Simulation summary

DFT-r2SCAN run on Rh₄CaAs₃ (#123) finished: permittivity at 633 nm (ε1) = 1.7, permittivity at 633 nm (ε2) = 24
DFT-r2SCAN run on Y₃Ge₂Si₂ (#12) finished: volume = 21.2 Å³/atom
DFT-r2SCAN run on CeCuS2 (P21/c) finished: bulk over shear modulus = 1.83, longitudinal sound speed = 4.81 km/s, transverse sound speed = 2.70 km/s, mean sound speed = 3.01 km/s, Debye temperature = 329 K, minimum lattice thermal conductivity = 0.77 W/(m K)
r2SCAN+rVV10 run on Bi₃Zr₂Hf (#63) finished: electrons per atom (filled shells, Hf 5d) = 3.1, band centre from the Fermi level (filled shells, Hf 5d) = -1.75 eV, electrons per atom (filled shells, Zr 4d) = 3.1, band centre from the Fermi level (filled shells, Zr 4d) = -1.68 eV, electrons per atom (filled shells, Bi 6s) = 1.6, band centre from the Fermi level (filled shells, Bi 6s) = -11.16 eV
DFT-r2SCAN run on Cu₄BaAs₂ (#166) finished: interband ε2 (0.5 eV) = 10, interband ε2 (0.75 eV) = 8.6, interband ε2 (1 eV) = 9.0, interband ε2 (1.25 eV) = 9.0, interband ε2 (1.5 eV) = 15, interband ε2 (2 eV) = 18
r2SCAN + spin-orbit coupling run on KGaS₂O₈ (#12) finished: valence spin splitting = 0.00 meV, valence spin splitting coefficient α = 0.00 eV Å, conduction spin splitting = 0.00 meV, conduction spin splitting coefficient α = 0.00 eV Å
DFT-r2SCAN run on Ga₆Ag₆Ca (#71) finished: mean Bader basin volume (Ca) = 14.3 Å³, mean Bader basin volume (Ag) = 19.5 Å³, mean Bader basin volume (Ga) = 16.7 Å³
r2SCAN+U shifted to the HSE06 gap run on Ce₂Ba₃O₅F₂ (#139) finished: refractive index at 589 nm (across c) = 1.98, refractive index at 589 nm (along c) = 1.92
DFT-r2SCAN run on Sc₄PTe₂Se (#10) finished: interband ε2 (3 eV) = 5.8, interband ε2 (5 eV) = 8.6
r2SCAN+rVV10 run on GaBa₂SbAs (#11) finished: calculated band gap = 0.00 eV
DFT-r2SCAN run on CaN₂H₄ (#14) finished: elastic constant (C11) = 55.1 GPa, elastic constant (C12) = 24.9 GPa, elastic constant (C13) = 26.1 GPa, elastic constant (C22) = 55.2 GPa, elastic constant (C23) = 37.1 GPa, elastic constant (C33) = 47.7 GPa
r2SCAN+rVV10 run on K2Sm2PaSe6 (C2/m) (remark: 4f levels left out) finished: energy above hull = 17 meV/atom, density = 5.09 g/cm³, net moment without 4f moments = 1 μB per formula unit, formation energy with spin-orbit coupling = -1.907 eV/atom
DFT-r2SCAN run on Mn2Fe2NiIrGa2 (P-4m2) finished: electrons per atom (filled shells, Mn 3d) = 5.7, band centre from the Fermi level (filled shells, Mn 3d) = -2.54 eV, electrons per atom (filled shells, Fe 3d) = 6.8, band centre from the Fermi level (filled shells, Fe 3d) = -2.09 eV, electrons per atom (filled shells, Ni 3d) = 8.8, band centre from the Fermi level (filled shells, Ni 3d) = -2.25 eV
DFT-r2SCAN run on AuAg₂La₆ (#164) finished: absorption of a small sphere in water (400 to 700 nm) = 22 μm²/μm³, absorption of a small sphere in water (700 to 1350 nm) = 4.7 μm²/μm³
r2SCAN shifted to the HSE06 gap run on NaLi3Pb2O6 (C2/m) finished: refractive index at 589 nm (nearly perpendicular to the ab plane) = 2.07, refractive index at 589 nm (along b) = 2.11, refractive index at 589 nm (at 5° from a) = 2.13
DFT-r2SCAN run on Sn₂CoSr (#63) finished: mean Bader charge (Sr) = 1.34 e, mean Bader charge (Co) = -0.53 e, mean Bader charge (Sn) = -0.40 e